First-principles data

21H-silicon carbide / r²SCAN shifted to the HSE06 gap / computed excess of the optical onset over the energy gap 1.93 eV / photon energy at which the direct absorption coefficient reaches 10 μm⁻¹ 5.66 eV / α_dir(589 nm) 0.00 per μm / ideal solar cell efficiency η (thickness L = 0.5 μm, direct absorption) 0.0 %